Calculated properties

Formula & Theory & Remark & Result \\
\hline
film of trigonal BaMg2Bi2(0001) on cubic cadmium selenide (111)A, fit 2 & r2SCAN+rVV10 & - & work of separation 0.817 J/m²; shortest distance across 2.71 Å; interface dipole -0.332 eV \\
film of MAX-phase Ti2AlN(0001) on D03 LaMg3(111) & r2SCAN+rVV10 & - & work of separation 2.59 J/m²; shortest distance across 2.88 Å; contact potential 1.18 eV \\
R3m BaTiO3(11-20) on P31c Si3N4(10-10) & r2SCAN+rVV10 & - & work of separation 2.75 J/m²; shortest distance across 1.67 Å; interface dipole -3.21 eV \\
film of bcc sodium(100) on orthorhombic zirconium digermanide (001), fit 3 & r2SCAN+rVV10 & - & work of separation 0.930 J/m²; shortest distance across 2.76 Å; contact potential -1.61 eV \\
film of tetragonal copper gallium sulfide (110) on monoclinic Cu2SiS3(010) & r2SCAN+rVV10 & - & work of separation 1.39 J/m²; shortest distance across 2.20 Å; interface dipole -0.436 eV \\
film of cubic thallium bromide (110) on tetragonal copper gallium sulfide (101) & r2SCAN+rVV10 & - & work of separation 0.504 J/m²; shortest distance across 2.47 Å; interface dipole -1.53 eV \\
film of chalcopyrite silver aluminum telluride (101) on cubic aluminum phosphide (110) & r2SCAN+rVV10 & - & work of separation 0.681 J/m²; shortest distance across 2.38 Å; interface dipole -0.138 eV \\
film of trigonal Ni2In3(01-11) on cubic beryllium selenide (110) & r2SCAN+rVV10 & this method failed a lab check: work of separation & work of separation 0.425 J/m² \\